Calculated properties

Q: What does PBE give for HfTi3VN5 (space group #8) (-1% biaxial strain in the (100) plane)?
A: The density of electronic states g(E) within roughly 0.2 eV on either side of the Fermi level is 0.441 states/eV per atom, the E_strain is 3.407 meV per atom and the average in-plane stress (σ_xx + σ_yy)/2 (tensile > 0) is -5.320 GPa.

Task: estimate the PET-MAD-S 1.6 (machine-learned potential) result for BC8 Si (at 4.5 GPa).
Answer: lowest zone-center optical phonon frequency (negative if imaginary) 166.1 cm-1

Task: estimate the SevenNet-0 (machine-learned potential) result for hexagonal CdS (remark: doubtful: it includes the strain energy of another functional's geometry).
Answer: formation energy per atom -0.63 eV atom⁻¹
As measured, CdS (P63mc) has a formation enthalpy of -162 kJ/mol, or -0.84 eV/atom (α (hexagonal), 298 K).

Q: What does MACE-MPA-0 (machine-learned potential) give for Tl2Y2S3O (space group Pm)?
A: The V/N is 25.1 Å³/atom.

Q: What does PBEsol give for LiRuPb2 (space group Fm-3m)?
A: The bulk modulus B is 90 GPa.

Task: estimate the optB88-vdW result for a two-dimensional (2D) nanosheet of GeSe (-0.8% uniaxial strain in its plane, at right angles to a shortest lattice vector) (remark: doubtful).
Answer: electron affinity (EA) 4.04 eV

Q: What does HSE06@PBE give for KBiZr2O6 (space group P4/mmm)?
A: The computed lowest direct bandgap is 4.056 eV.

Q: What does PBE give for K4CrPtF12 (space group #166)?
A: The lattice constant a is 5.987 Å, the c is 29.37 Å, the theoretical density is 3.450 g cm⁻³ and the average nearest-neighbour interatomic distance is 2.143 Å.

Q: What does LDA give for Sc2GaAl3N6 (space group #8) (-1% uniaxial strain along [001]) (remark: doubtful)?
A: The m_h* (harmonic average over directions) is 2.626 m_e.

Task: estimate the PBE result for Zn2HfSiO6 (space group #146).
Answer: m_h* (harmonic average over directions) 1.320 m_e

Q: What does EAM (force field) give for WMo2 (space group #164) (+1% biaxial strain in the (0001) plane, other dimensions held) (remark: without LO-TO splitting)?
A: The ω_max(Γ) is 245 cm-1.

Q: What does PBE give for ZrSi2O6 (space group C222) (+3% shear strain between [001] and [100])?
A: The E_strain is 0.863 meV per atom and the shear component of the stress tensor is 0.580 GPa.

Q: What does PBE0@PBE give for AlIn3O6 (space group #146)?
A: The computed band gap is 3.75 eV.

Q: What does PBEsol give for Mg2HgO3 (space group #71) (remark: doubtful: the gap is so narrow that the bands may be crossed or inverted)?
A: The computed band gap is 0.10 eV.

Q: What does PBEsol give for Zn3As2O8 (space group #15) (on the lattice of Zn3P2O8)?
A: The computed lowest direct bandgap is 2.212 eV.

Task: estimate the HSEsol result for Be5CoO6 (space group #8) (remark: not the ground state).
Answer: largest local magnetic moment (spin contribution) 2.381 μB

Task: estimate the PBE result for CdZnTe2 (space group #156) (-1% uniaxial strain along [11-20]).
Answer: m_h* (harmonic average over directions) 0.175 m_e, E_strain 0.530 meV per atom and σ (uniaxial, tension positive) -0.446 GPa

Task: estimate the MACE-MPA-0 (machine-learned potential) result for B2 ScAl (space group Pm-3m).
Answer: bulk modulus B 85 GPa

Task: estimate the HSE06 result for Mg2C (space group #225).
Answer: computed band gap 1.43 eV

Task: estimate the r2SCAN result for Sn2Ge5Pb (space group #160).
Answer: density of electronic states g(E) within roughly 0.2 eV on either side of the Fermi level 0.139 states/eV per atom

Task: estimate the PBEsol result for Ge9C (space group #8) (+1.5% biaxial strain in the (010) plane).
Answer: density of electronic states g(E) within roughly 0.2 eV on either side of the Fermi level 0.066 states/eV per atom, E_strain 4.921 meV per atom and average in-plane stress (σ_xx + σ_yy)/2 (tensile > 0) 2.609 GPa

Q: What does RPBE give for SiO2 (space group #9) (remark: doubtful)?
A: The m_h* (harmonic average over directions) is 2.575 m_e.

Task: estimate the LDA result for W4S5Se3 (space group #8) (Cm order with 55% unlike pairs).
Answer: computed lowest direct bandgap 1.078 eV

Q: What does MACE-MPA-0 (machine-learned potential) give for BaCa2PbO (space group #123) (remark: without LO-TO splitting)?
A: The ω_max(Γ) is 230 cm-1.

Task: estimate the LDA result for Ag2CeAs2 (space group #164).
Answer: computed band gap 0.37 eV

Q: What does PBE give for Zr2CoRuNi2Si4 (space group #21)?
A: The V/N is 14.2 Å³/atom.

Q: What does PBE+D3(BJ) give for CuAlSe2 (space group #166)?
A: The lowest zone-center optical phonon frequency (negative if imaginary) is 69.49 cm-1, the mean electronic dielectric constant ε_∞ is 7.838 and the mean long-wavelength refractive index is 2.800.
Experiment gives CuAlSe2 (I-42d) an electronic permittivity of 6.3 (298 K, from refractive index squared). Experiment gives CuAlSe2 (chalcopyrite, I-42d) a refractive index of 2.6.

Task: estimate the MACE-MPA-0 (machine-learned potential) result for MnCrAl2 (space group #225).
Answer: longitudinal wave velocity of the polycrystalline aggregate 5.521 km s⁻¹, polycrystalline transverse sound velocity 2.853 km s⁻¹ and elastic Debye temperature θ_D 397.7 K

Q: What does LDA give for HfSnSSe3 (space group #156) (+2% biaxial strain in the (0001) plane, other dimensions held)?
A: The m_h* (harmonic average over directions) is 0.287 m_e.

Task: estimate the LDA result for Sn4C3Ge (space group #156) (-1.5% biaxial strain in the (11-20) plane).
Answer: density of electronic states g(E) within roughly 0.2 eV on either side of the Fermi level 0.134 states/eV per atom, E_strain 5.456 meV per atom and average in-plane stress (σ_xx + σ_yy)/2 (tensile > 0) -3.501 GPa

Task: estimate the r2SCAN result for K2CuF4 (space group #14) (remark: doubtful).
Answer: lattice constant a 3.585 Å and conventional unit cell angle β 91.21 °

Q: What does SevenNet-l3i5 (machine-learned potential) give for ScRuFe2O6 (space group R3)?
A: The V/N is 11.3 Å³/atom.